Simulation summary

| compound | system | method | remark | EB(Zn 2p3/2) (adsorbate-free surface E_vac = 0, calibrated to one experimental line) [eV] |
|---|---|---|---|---|
| fluorinated wurtzite ZnO(10-10), with 11.9 F per nm² | surface Zn atom (bonded to 2 O and F, and to F of the adsorbate; 2.7 Å below the adsorbate-free surface's top heavy atom) beside reacted F2 (split into 2 × F (on Zn)), coverage 0.75 per nm² | HSE06 ΔSCF on r2SCAN+rVV10 geometries | its lab check passed, but had no case like this; the surface is metastable, as it has a lower form; its calibration, in a metal, may not carry over; other products may be lower | 1029.07 |